DFT results

Q: What does r2SCAN+rVV10 give for C7H11KO9S [P-1]?
A: The average atomic basin volume of potassium from Bader analysis is 18.8 Å³, the average atomic basin volume of hydrogen from Bader analysis is 3.0 Å³, the average atomic basin volume of carbon from Bader analysis is 9.5 Å³, the average atomic basin volume of oxygen from Bader analysis is 17.2 Å³ and the average atomic basin volume of sulfur from Bader analysis is 5.1 Å³.

Q: What does DFT (r2SCAN) give for Sn5Ir6B2 [P-62m]?
A: The average atomic basin volume of iridium from Bader analysis is 19.2 Å³, the average atomic basin volume of tin from Bader analysis is 17.4 Å³ and the average atomic basin volume of boron from Bader analysis is 6.1 Å³.

Task: estimate the DFT (r2SCAN) result for GeO2 [I4/m].
Answer: average atomic basin volume of germanium from Bader analysis 6.1 Å³ and average atomic basin volume of oxygen from Bader analysis 12.8 Å³

Task: estimate the DFT (r2SCAN) result for RhScBa2O6 [Fm-3m].
Answer: average atomic basin volume of barium from Bader analysis 21.1 Å³, average atomic basin volume of scandium from Bader analysis 8.2 Å³, average atomic basin volume of rhodium from Bader analysis 10.0 Å³ and average atomic basin volume of oxygen from Bader analysis 12.3 Å³

Q: What does DFT (r2SCAN) give for La6CoSn2 [Fm-3m]?
A: The average atomic basin volume of lanthanum from Bader analysis is 27.6 Å³, the average atomic basin volume of cobalt from Bader analysis is 19.9 Å³ and the average atomic basin volume of tin from Bader analysis is 46.5 Å³.

Q: What does r2SCAN+rVV10 give for C4H2CsN3O4 [P21/c]?
A: The average atomic basin volume of cesium from Bader analysis is 35.1 Å³, the average atomic basin volume of carbon from Bader analysis is 6.5 Å³, the average atomic basin volume of oxygen from Bader analysis is 16.5 Å³, the average atomic basin volume of nitrogen from Bader analysis is 13.0 Å³ and the average atomic basin volume of hydrogen from Bader analysis is 1.7 Å³.

Task: estimate the DFT (r2SCAN) result for UGeTe [I4/mmm].
Answer: average atomic basin volume of uranium from Bader analysis 21.5 Å³, average atomic basin volume of germanium from Bader analysis 22.8 Å³ and average atomic basin volume of tellurium from Bader analysis 32.4 Å³

Q: What does r2SCAN+rVV10 give for Sc2Te5O13 [P-1]?
A: The average atomic basin volume of scandium from Bader analysis is 8.5 Å³, the average atomic basin volume of tellurium from Bader analysis is 16.8 Å³ and the average atomic basin volume of oxygen from Bader analysis is 13.7 Å³.

Task: estimate the r2SCAN+rVV10 result for CsPtUSe3 [Cmcm].
Answer: average atomic basin volume of cesium from Bader analysis 35.5 Å³, average atomic basin volume of platinum from Bader analysis 22.9 Å³, average atomic basin volume of uranium from Bader analysis 19.5 Å³ and average atomic basin volume of selenium from Bader analysis 30.4 Å³

Task: estimate the r2SCAN+U result for Fe4La3SrO12 [Pm].
Answer: average atomic basin volume of strontium from Bader analysis 15.5 Å³, average atomic basin volume of lanthanum from Bader analysis 17.4 Å³, average atomic basin volume of iron from Bader analysis 7.1 Å³ and average atomic basin volume of oxygen from Bader analysis 12.0 Å³

Q: What does DFT (r2SCAN) give for Al2Ba2KF11 [I4/mmm]?
A: The average atomic basin volume of potassium from Bader analysis is 22.3 Å³, the average atomic basin volume of barium from Bader analysis is 22.1 Å³, the average atomic basin volume of aluminum from Bader analysis is 3.0 Å³ and the average atomic basin volume of fluorine from Bader analysis is 14.9 Å³.

Task: estimate the r2SCAN+U result for Cu3SnO4 [I-42m].
Answer: average atomic basin volume of copper from Bader analysis 12.5 Å³, average atomic basin volume of tin from Bader analysis 12.9 Å³ and average atomic basin volume of oxygen from Bader analysis 13.0 Å³

Task: estimate the DFT (r2SCAN) result for Pd8Ga2Te [C2/m].
Answer: average atomic basin volume of palladium from Bader analysis 16.5 Å³, average atomic basin volume of gallium from Bader analysis 11.1 Å³ and average atomic basin volume of tellurium from Bader analysis 19.4 Å³

Q: What does DFT (r2SCAN) give for Al2Sr10ClF25 [Fd-3m]?
A: The average atomic basin volume of strontium from Bader analysis is 16.2 Å³, the average atomic basin volume of aluminum from Bader analysis is 2.9 Å³, the average atomic basin volume of chlorine from Bader analysis is 31.2 Å³ and the average atomic basin volume of fluorine from Bader analysis is 13.9 Å³.

Q: What does DFT (r2SCAN) give for PbPdP2O7 [Pnma]?
A: The average atomic basin volume of lead from Bader analysis is 21.9 Å³, the average atomic basin volume of palladium from Bader analysis is 15.9 Å³, the average atomic basin volume of phosphorus from Bader analysis is 2.8 Å³ and the average atomic basin volume of oxygen from Bader analysis is 15.1 Å³.

Task: estimate the r2SCAN+rVV10 result for A7 P.
Answer: average atomic basin volume of phosphorus from Bader analysis 15.8 Å³